| Compound | Method | Remark | Result |
|---|---|---|---|
| GaN–a-Sc$_{0.9}$Nd$_{0.1}$O$_{1.29}$N$_{0.14}$ interface | r2SCAN with hybrid band edges | a learned potential made the glass; 4f levels left out | hole tunneling barrier -0.06 eV |
| VB$_2$ contact on ZnO(0001) | r²SCAN | - | specific interface energy γ$_i$ -0.21 J/m2 |
| Cu(100)/YGe$_3$(010) | r2SCAN+rVV10 | - | separation work 2.60 J/m2; minimum atom–atom distance between film and substrate 2.39 angstrom; ΔΦ (Cu relative to YGe$_3$) -0.30 eV |
| ScGa on SiGe(001) | r²SCAN | - | specific interface energy γ$_i$ -0.38 J/m2 |
| IrO$_2$(100)/Si$_3$Ge(112) [diamond structure (110)] | r2SCAN+rVV10 | this method failed a lab check: work of separation | separation work 3.64 J/m2 |
| ScNi$_2$(100)/HgCdO$_2$(11$\bar{1}$) stack | r2SCAN+rVV10 with HSE06 band edges | this method failed a lab check: a barrier's change between two metals on one substrate | E$_c$ − E$_F$ at the interface -0.03 eV; E$_F$ − E$_v$ at the interface 1.88 eV |
| crystalline HfTiC2 on amorphous HfO2 with 7 O/nm² between them | r²SCAN | a learned potential made the glass; this method failed its lab check | effective workfunction Φ$_{eff}$ 3.723 eV |
| Nb$_4$N$_5$ contact on Si(100) | r²SCAN | - | specific interface energy γ$_i$ 1.45 J/m2 |